Calculated properties

compound  symmetry  theory  result
Ba₂TaO₃N  Immm  r2SCAN  NN Ta–O separation 2.03 Å; NN Ta–N separation 2.06 Å; NN Ba–O separation 2.75 Å
K₂ScHCl₆  C2/m  r2SCAN+rVV10  NN H–Cl separation 1.56 Å; NN Sc–Cl separation 2.41 Å; NN K–Cl separation 3.12 Å
Hg₂W₂O₇  P2/c  r2SCAN  NN W–O separation 1.73 Å; NN Hg–O separation 2.12 Å
Sr₂LaPaBi₄  P2/m  r2SCAN+rVV10  NN Pa–Bi separation 3.11 Å; NN La–Bi separation 3.28 Å; NN Sr–Bi separation 3.34 Å
CsNa₂BSeS₂  Pmmn  r2SCAN+rVV10  NN B–S separation 1.83 Å; NN B–Se separation 1.96 Å; NN Na–S separation 2.80 Å; NN Cs–Se separation 3.58 Å
CaMnGa₄  Pmma  r2SCAN  NN Mn–Ga separation 2.39 Å; NN Ca–Mn separation 2.99 Å
Au₄Ga₂Sn₅  C2/m  r2SCAN  NN Au–Ga separation 2.60 Å; NN Au–Sn separation 2.84 Å; first-neighbor distance r(Sn–Sn) 3.23 Å
Ce(PO4)Cl  C2/m  r2SCAN  NN P–O separation 1.52 Å; NN Ce–O separation 2.21 Å; NN Ce–Cl separation 2.75 Å
La₂CoSi₂  C2/m  r2SCAN  NN Co–Si separation 2.36 Å; NN La–Co separation 2.97 Å
Y2Ni3GaSi4  P-4m2  r2SCAN  NN Ni–Si separation 2.27 Å; NN Ga–Si separation 2.44 Å; NN Y–Si separation 2.99 Å
LiEu₂Al(CN₂)₄  C2/c  r2SCAN  NN C–N separation 1.20 Å; NN Al–N separation 1.85 Å; NN Li–N separation 2.05 Å; NN Eu–N separation 2.50 Å
B₂TeO₆  P2₁/c  r2SCAN  NN B–O separation 1.36 Å; NN Te–O separation 1.90 Å
MnInO₃  P1̄  r2SCAN+U  NN Mn–O separation 1.90 Å; NN In–O separation 2.08 Å
HfNb5Mo6  Immm  r2SCAN  NN Nb–Mo separation 2.77 Å; NN Hf–Mo separation 2.82 Å
KCo2ScF8  C2/m  r2SCAN+U  NN Co–F separation 1.98 Å; NN Sc–F separation 2.00 Å; NN K–F separation 2.58 Å
Ga9As8N  P1  r2SCAN  NN Ga–N separation 2.01 Å; NN Ga–As separation 2.39 Å
Li₃Pt₂As  I4₁/amd  r2SCAN  NN Li–Pt separation 2.58 Å; NN Pt–As separation 2.58 Å; first-neighbor distance r(Li–Li) 2.59 Å
HoCoIn₅  P4/mmm  r2SCAN  NN Co–In separation 2.68 Å; NN Ho–In separation 3.21 Å
BaAg4In2Al  R-3m  r2SCAN  NN Ag–Al separation 2.62 Å; NN Ag–In separation 2.72 Å; NN Ba–Ag separation 3.57 Å
Sc₆BiSb₂Te₃  C2/m  r2SCAN+rVV10  NN Sc–Sb separation 2.88 Å; NN Sc–Bi separation 2.94 Å; NN Sc–Te separation 2.94 Å
C₁₆H₂₈CuN₄O₁₄  P1̄  r2SCAN+rVV10  NN Cu–O separation 1.96 Å
Nb₅Au₂  I4/mmm  r2SCAN  NN Nb–Au separation 2.84 Å; first-neighbor distance r(Nb–Nb) 2.84 Å
KSi₂P₃  C2/c  r2SCAN  NN Si–P separation 2.23 Å; NN K–P separation 3.29 Å
NaCaBrCl₂  P2₁/m  r2SCAN+rVV10  NN Na–Cl separation 2.62 Å; NN Ca–Cl separation 2.78 Å; NN Na–Br separation 2.79 Å
FeCr₂TiO₆  P1  r2SCAN+U  NN Ti–O separation 1.89 Å; NN Cr–O separation 1.95 Å; NN Fe–O separation 1.99 Å
MnPd15Au4  P4/mmm  r2SCAN  NN Mn–Pd separation 2.74 Å; first-neighbor distance r(Pd–Pd) 2.74 Å; NN Pd–Au separation 2.79 Å
KNa₂CrH₆  P2₁/c  r2SCAN  NN Cr–H separation 1.71 Å; NN Na–H separation 2.26 Å; NN K–H separation 2.45 Å
Mg2Mn3VS8  C2/m  r2SCAN  NN Mn–S separation 2.36 Å; NN V–S separation 2.42 Å; NN Mg–S separation 2.43 Å
Ra₂PaP₃  C2/m  r2SCAN+rVV10  NN Pa–P separation 2.81 Å; NN Ra–P separation 3.16 Å
LaPdAs  P6̄m2  r2SCAN  NN Pd–As separation 2.53 Å; NN La–As separation 3.25 Å
Rb₃BAs₂  C2/c  r2SCAN+rVV10  NN B–As separation 1.87 Å; NN Rb–B separation 3.23 Å
RbCu(BF₄)₂  R3̄  r2SCAN  NN B–F separation 1.40 Å; NN Cu–F separation 2.26 Å; NN Rb–F separation 2.92 Å